Ti₂HfWO₈ (space group P2, #3)
functional: MACE-MPA-0 (machine-learned potential)
transverse speed of sound in a polycrystal: 2.583 km/s
elastic Debye temperature: 369.9 K

orthorhombic BaCl2 (space group Pnma)
functional: HSE06@PBE
calculated widest gap near the Fermi level: 6.320 eV
calculated gap between filled and empty levels: 6.320 eV

wurtzite ZnTe, (112̄0) slab, 8.7 Å film
functional: PBE
surface energy: 0.20 J/m²
experiment: ZnTe (F-43m): surface energy = 0.56 J/m² ((110) face, fracture energy, fracture experiments)

rutile TiO2 (space group P42/mnm), neutral O vacancy, 24-atom cell, O-rich
functional: MACE-MPA-0 (machine-learned potential)
formation energy: 4.58 eV

GaAs (space group Cmc2₁, #36)
functional: optB88-vdW
calculated band gap: 0.46 eV
experiment: GaAs (F-43m): band gap = 1.42 eV (300 K, bulk)

Al₂CS (space group R3m, #160), (112̄0) slab, 8.6 Å film
functional: PBE
calculated band gap: 0.62 eV

monoclinic InSe, atomically thin sheet, 1 layer
functional: HSE06@PBE
calculated smallest direct gap: 2.678 eV
experiment: bulk InSe (hexagonal layered): smallest direct gap = 1.4 eV

Al5P4As (space group I-4), (100) surface, 17.4 Å film
functional: SCAN
remark: doubtful: it includes the strain energy of another functional's geometry
surface energy: 1.71 J/m²

GaCo₃ (space group P6₃/mmc, #194), (0001) slab, 8.1 Å film
functional: WC
work function: 4.75 eV

LiAsSe₂ (space group C2/m, #12), silicon on the arsenic site, 1 in 8
functional: r2SCAN
calculated gap between filled and empty levels: 0.000 eV

ordered Sn₀.₅Si₀.₅O₂ (space group P2, #3)
functional: r2SCAN
remark: doubtful: it includes the strain energy of another functional's geometry
formation energy: -2.24 eV per atom

ordered Hg₀.₅Zn₀.₅F₂, slab model of the (100) surface, about 10 Å thick ({110} on the underlying tetragonal axes), with H for the outermost F
functional: WC
ionization energy: 5.61 eV

Zn₂PI (space group P3m1, #156)
functional: PBEsol
remark: without LO-TO splitting
highest zone-center phonon: 352 cm⁻¹

orthorhombic PtSi (space group Pnma, #62), (001) slab, 8.9 Å film
functional: RPBE
work function: 4.71 eV
experiment: PtSi (Pnma): work function = 4.97 eV

Na2NiGaF7 (space group Imma)
functional: PBEsol
remark: not the ground state
volume: 12.3 Å³ per atom

Al5PAs3Sb (space group R3m), (11-20) surface, 8.1 Å film
functional: LDA
electron affinity: 4.25 eV

γ-ZrH (space group P4₂/mmc, #131), neutral hydrogen self-interstitial, 32-atom cell, Zr-rich
functional: PET-OMAD-S (machine-learned potential)
formation energy: 0.08 eV

SnO (space group Pmn2₁, #31), atomically thin sheet, 2 layers
functional: HSE06@PBE
ionization energy: 5.78 eV
experiment: SnO (P4/nmm): ionisation energy = 4.65 eV (film, p-type, measured in air, photoelectron spectroscopy in air)

Zr₂PbBaO₆ (space group Amm2, #38), neutral oxygen vacancy defect (6-fold site), 30-atom cell, from the pure elements
functional: revTPSS
remark: doubtful: it includes the strain energy of another functional's geometry
formation energy: 6.32 eV

NiAs-type PtBi (space group P63/mmc)
functional: PBEsol
lattice constant a: 4.366 Å
lattice constant c: 5.485 Å
density: 14.82 g/cm³
mean distance to the nearest neighbour: 2.806 Å
shortest distance between two atoms: 2.742 Å
experiment: a = 4.315, c = 5.49 Å (NiAs type)

Si₄Ge₂CSn (space group P3m1, #156)
functional: LDA
remark: doubtful: it includes the strain energy of another functional's geometry
energy of mixing from Si4Ge3Sn and Si4C3Sn in the P3m1 structure: 176.2 meV/atom

BeBr₂ (space group P3₁21, #152), neutral bromine self-interstitial, 27-atom cell
functional: revPBE
net spin moment of the cell: 1 μB
largest spin moment on one atom: 0.315 μB

ordered ZnTe₀.₂₅Se₀.₇₅ (space group P4̄3m, #215)
functional: SevenNet-0 (machine-learned potential)
bulk modulus: 54 GPa

SnPb₅O₆ (space group Pm, #6), atomically thin sheet, 2 layers
functional: rVV10
hole mass (harmonic mean over directions): 2.367 m_e